Calculated properties

the aqueous equilibrium [Y(H2O)8]³⁺ + C2H4O7P2⁴⁻ ⇌ [Y(C2H5O7P2)(OH)(H2O)6]⁻ + H2O, ligand, in any protonation state: 1-hydroxyethane-1,1-diphosphonate
functional: ωB97M-V/SMD//B3LYP-D4 with 12 explicit outer waters
remark: this method missed its lab check; the method's mean absolute error on like measurements is 1.8 log units
base-10 logarithm of the binding constant K at 25 °C: 14.9
standard Gibbs energy of reaction (ΔrG°) at 25 °C: -84.9 kJ mol⁻¹